Calculated properties

## Ag2BeSiTe4 (I-4), (110) surface
the study of adsorption in HSE06+D4 (starting from r2SCAN+rVV10's structures) results
remark: at this coverage
energy change on hydrogen adsorption using the HSE06 hybrid functional with Grimme's D4 dispersion: 0.42 eV

## (110) Ba2NiUO6 surface (#225)
the study of adsorption in HSE06+D4 (starting from r2SCAN's structures) results
energy change on hydrogen adsorption using the HSE06 hybrid functional with Grimme's D4 dispersion: -0.89 eV

## (110) TiNbC surface (#74)
the study of adsorption in HSE06+D4 (starting from r2SCAN's structures) results
energy change on hydrogen adsorption using the HSE06 hybrid functional with Grimme's D4 dispersion: -1.07 eV

## (100) Ca4Sb2S surface (#122)
the study of adsorption in HSE06+D4 (starting from r2SCAN's structures) results
remark: at this coverage
energy change on hydrogen adsorption using the HSE06 hybrid functional with Grimme's D4 dispersion: 0.43 eV

## (11-22) Zr5Sn3S surface (#193)
the study of adsorption in HSE06+D4 (starting from r2SCAN's structures) results
energy change on hydrogen adsorption using the HSE06 hybrid functional with Grimme's D4 dispersion: -1.31 eV

## (111) PrIr2B2 surface (#70)
the study of adsorption in HSE06+D4 (starting from r2SCAN's structures) results
energy change on hydrogen adsorption using the HSE06 hybrid functional with Grimme's D4 dispersion: -0.88 eV
energy change on sulfur adsorption using the HSE06 hybrid functional with Grimme's D4 dispersion: -2.51 eV
E_ads(H) − E_ads(S) (HSE06+D4): 1.62 eV

## Zr5GeSb3 (P63/mcm), (10-10) surface
the study of adsorption in HSE06+D4 (starting from r2SCAN's structures) results
energy change on hydrogen adsorption using the HSE06 hybrid functional with Grimme's D4 dispersion: -1.19 eV
ΔE_ads(OH) at the HSE06-D4 level: -2.17 eV
HSE06+D4 adsorption energy difference ΔE_H* − ΔE_OH*: 0.97 eV

## (31-2) ScZr4N4 surface (#12)
the study of adsorption in HSE06+D4 (starting from r2SCAN's structures) results
energy change on hydrogen adsorption using the HSE06 hybrid functional with Grimme's D4 dispersion: -0.89 eV